At the PBEsol level, silver bismuth fluoride (AgBi<sub>2</sub>F<sub>8</sub>) [C2/m, monoclinic] (20 GPa) shows a volume per atom of 11 Å^3/atom.

According to r²SCAN+SOC, intermetallic Y<sub>5</sub>ScIr<sub>3</sub>Pd<sub>3</sub> [Imm2, orthorhombic] has a heat of formation of -0.9 eV per atom.

According to TASK, C<sub>10</sub>H<sub>10</sub>Ru [Pnma, orthorhombic] (+1.5% [100]/[001] shear strain) has an average electron effective mass of 2.05 mₑ.

According to r2SCAN, yttrium copper tin sulfide (YCuSn<sub>2</sub>S<sub>4</sub>) [P2/m, monoclinic] (remark: doubtful) has a harmonic average of the effective mass of holes over crystal directions of 0.415 mₑ.